| crystal | space group | system | functional | remark | E_surf [J/m^2] |
|---|---|---|---|---|---|
| Au6PdMg(100) surface | I4/mmm | 10.0 Å thick film | DFT-r2SCAN | - | 1.19 |
| GaIn4PAs4(010) surface | Cm | 4.2 Å thick film | DFT-PBEsol | - | 0.48 |
| TlCO2H(001) surface | Pnna | 11.7 Å thick film | GAM | doubtful: it includes the strain energy of another functional's geometry | 0.22 |
| Ca2SrTe3(001) surface | Immm | 13.6 Å thick film | vdW-DF3-opt2 | - | 0.80 |
| SnNi3Pt4(100) surface | I4/mmm | 9.7 Å thick film | SevenNet-0 (machine-learned potential) | - | 1.50 |
| KCd2F5 | Immm | (100) surface, 8.7 Å film | DFT-HSE06 | - | 0.47 |
| Ba2SeTe | P4/mmm | (110) surface, 6.8 Å film | DFT-PBEsol | - | 0.28 |
| Ru6ZrHf5(010) surface | Cmmm | 20.5 Å thick film | optB88-vdW | doubtful: it includes the strain energy of another functional's geometry | 2.49 |